{"formula": "alpha-gallium(III) nitride", "case": "Fe_Ga-Be_i, charge +1, spin 2, about Cs symmetry, nucleus: Fe with 4 N at 1.93 to 2.19 Å and 1 Be at 2.24 Å, part of the defect and with the most spin", "xc": "DD-PBE0 on HSE06 geometries", "Voronoi atomic spin population ρ [electrons]": 3.543}